Computed values

platinum dialuminide (No. 225), fluorite structure, [111] tension at a constant hydrostatic pressure of 4 GPa, other stress components relaxed, stress and strain relative to the hydrostatic state | r2SCAN meta-GGA (remark: past the first instability in r2SCAN) | distance between the Pt-Al neighbours that the load stretches most (at 30% tensile strain) 3.125 Å | distance between the Pt-Al neighbours that the load stretches most (at 32.5% tensile strain) 3.202 Å | distance between the Pt-Al neighbours that the load stretches most (at 33.8% tensile strain) 3.241 Å | distance between the Pt-Al neighbours that the load stretches most (at 35% tensile strain) 3.279 Å | distance between the Pt-Al neighbours that the load stretches most (at 36.2% tensile strain) 3.315 Å | distance between the Pt-Al neighbours that the load stretches most (at 37.5% tensile strain) 3.343 Å